Computed values

Task: estimate the rev-vdW-DF2 result for COH adsorbed on Ir(211).
Answer: shortest C-Ir distance (adsorbate C, surface Ir) 1.95 Å, internal C-O bond length of the adsorbate 1.31 Å and internal O-H bond length of the adsorbate 0.98 Å

Task: estimate the rev-vdW-DF2 result for Ir(C2H4)2Cp adsorbed on Al/Ir-terminated IrAl(110).
Answer: shortest C-Ir distance (adsorbate C, surface Ir) 2.43 Å, max. Ir-C bond length (adsorbate) 2.38 Å and longest C-C bond length in the adsorbate 1.46 Å